Simulation summary

- α-cristobalite SiO$_{2}$(101) with a single-silanol density of 4.9 nm⁻², reaction O-Si(SiCl3)Cl2* + H2O + NH3 → O-Si(SiCl3)Cl(OH)* + NH3·HCl (co-reactant's ligand exchange; following O-H* + Si2Cl6 → O-Si(SiCl3)Cl2* + HCl; the grafted Si is bonded to one O of the surface; SiCl3 = trichlorosilyl), lateral cell size 1.63 nm²: HSE06-D3(BJ)//r2SCAN+rVV10 with a ωB97M-V cluster correction (remark: r2SCAN+rVV10 missed its lab check on barriers) activation barrier (from the adsorbed state) 0.18 eV, transition-state energy (relative to the separated reactants) -1.04 eV, reverse barrier (from the adsorbed products) 1.13 eV
- otherwise H-covered Ge(110), reaction PCl3(g) → PCl2* + Cl* (dissociative adsorption) at two bonded surface atoms (bare Ge and bare Ge), 1.36 nm² cell: HSE06-D3(BJ)//r2SCAN+rVV10 with a ωB97M-V cluster correction (remark: r2SCAN+rVV10 missed its lab check on barriers; a lower path may exist) activation barrier (from the adsorbed state) 0.64 eV, transition-state energy (relative to the separated reactants) 0.05 eV, reverse barrier 2.48 eV, overall barrier (largest rise from any state to a later one) 0.64 eV
- OH-passivated Si(111) with one OH per outermost Si atom, etch step (*Si)3Si(OH) + HCl(g) → (*Si)3SiCl + H2O(g) (HCl replacing OH), 1.15 nm² slab model: RPBE//r2SCAN+rVV10 (remark: r2SCAN+rVV10 missed its lab check on barriers; a higher saddle may lie on the way; the saddle covers only a later part of the step) activation barrier (from the adsorbed state) 0.84 eV